First-principles data

* α-cristobalite SiO2(101) with 4.9 Q³ silanols/nm², surface O atom (bonded to H and Si, and to Mo of the adsorbate; donating an H bond to O; 0.2 Å below the adsorbate-free surface's top heavy atom) beside the adsorbed product of the step O-MoCl4* + iPrOH → O-MoCl3(OiPr)* + HCl (earlier: MoCl5 binds at O-H and loses Cl as HCl), adsorbed at a surface density of 0.61 × 10¹⁴ per cm²: r2SCAN ΔSCF on r2SCAN+rVV10 geometries (remark: its lab check passed, but had no case like this; the product may have lower forms) O 1s core ionization energy (relative to the vacuum level of the surface with no adsorbate, calibrated using one experimental peak) 538.97 eV, O 1s CLS relative to the substrate component 1.00 eV, initial-state contribution to the O 1s core-level shift relative to the substrate peak 1.14 eV, final-state contribution to the O 1s core-level shift relative to the substrate peak -0.14 eV
* clean monoclinic HfO2(-111) surface, surface O atom (bonded to 3 Hf, and to Hf of the adsorbate; 0.4 Å below the adsorbate-free surface's top heavy atom) beside intact adsorbed HfCp(NMe2)3, adsorbed at a surface density of 0.76 × 10¹⁴ per cm²: HSE06 ΔSCF on r2SCAN+rVV10 geometries (remark: its lab check passed, but had no case like this) O 1s core ionization energy (relative to the vacuum level of the surface with no adsorbate, calibrated using one experimental peak) 535.15 eV, O 1s CLS relative to the substrate component -0.34 eV
* clean (0001) face of Al2O3 in the alpha phase, O atom (bonded to H and C; donating an H bond to O) of intact adsorbed CF3COOH, adsorbed at a surface density of 0.73 × 10¹⁴ per cm²: PBEsol ΔSCF on r2SCAN+rVV10 geometries (remark: its lab check passed, but had no case like this; at best metastable, as a reacted form is lower; a bond of the surface opens) O 1s core ionization energy (relative to the vacuum level of the surface with no adsorbate, calibrated using one experimental peak) 537.34 eV, O 1s CLS relative to the substrate component 1.87 eV
* Mo(110), with half a layer of O in threefold hollows (2×1), O atom (in C5O5W; bonded to C, and to Mo of the surface) of reacted W(CO)6 (split into C5O5W (on Mo and O) and CO (on Mo)), coverage 0.89 per nm²: r2SCAN ΔSCF on r2SCAN+rVV10 geometries (remark: its lab check passed, but had no case like this; other products may be lower) O 1s core-level binding energy (CLBE, Fermi-level reference, aligned to one measured peak) 532.33 eV
* OH-terminated amorphous InGaZnO4 (6.9 OH nm⁻²), O atom (bonded to C and Si, and to Ga of the surface) of intact adsorbed Si(OEt)4, adsorbed at a surface density of 0.86 × 10¹⁴ per cm²: r2SCAN ΔSCF on r2SCAN+rVV10 geometries (remark: its lab check passed, but had no case like this; one small patch, and a learned potential made the glass; the surface is metastable, as it has a lower form; partly dissociated, with a bond stretched by over 18%; a bond of the surface opens) O 1s core ionization energy (relative to the vacuum level of the surface with no adsorbate, calibrated using one experimental peak) 536.53 eV, O 1s CLS relative to the substrate component 1.98 eV, initial-state contribution to the O 1s core-level shift relative to the substrate peak 0.82 eV, final-state contribution to the O 1s core-level shift relative to the substrate peak 1.16 eV
* fluorine-passivated Si(100)-2×1 surface with a single F on every dimer atom, O atom (bonded to Mo) of intact adsorbed MoO2Cl2, adsorbed at a surface density of 0.85 × 10¹⁴ per cm²: PBEsol ΔSCF on r2SCAN+rVV10 geometries (remark: its lab check passed, but had no case like this; a bond of the surface opens; less sure, as electrons probably drifted into a level that the hole pulls down) O 1s core ionization energy (relative to the vacuum level of the surface with no adsorbate, calibrated using one experimental peak) 537.19 eV
* (001) facet of monoclinic-phase ZrO2, fluorinated to 7.5 bridging F per nm², surface O atom (bonded to 2 Zr; 0.2 Å below the surface's top heavy atom; one of 4 alike): PBEsol ΔSCF on r2SCAN+rVV10 geometries (remark: its lab check passed, but had no case like this) binding energy Eb of the oxygen 1s level with respect to the vacuum level on a scale anchored to one measured peak 535.72 eV, O 1s CLS relative to the substrate component -0.50 eV
* Ru(0001), with a full layer of H in fcc hollows, O atom (in HO4Ru; bonded to H and Ru) of reacted RuO4 (turned into HO4Ru (with H from the slab, on Ru)), coverage 0.99 per nm²: r2SCAN ΔSCF on r2SCAN+rVV10 geometries (remark: its lab check passed, but had no case like this; other products may be lower) O 1s core-level binding energy (CLBE, Fermi-level reference, aligned to one measured peak) 530.60 eV
* bare Cu(111) surface, O atom (in C3H9GeO3; bonded to C and Ge, and to Cu of the surface; one of 2 alike) of reacted Ge(OMe)4 (split into C3H9GeO3 (on Cu) and CH3O (on Cu)), adsorbed at a surface density of 1.14 × 10¹⁴ per cm²: r2SCAN ΔSCF on r2SCAN+rVV10 geometries (remark: its lab check passed, but had no case like this; other products may be lower) O 1s core-level binding energy (CLBE, Fermi-level reference, aligned to one measured peak) 531.38 eV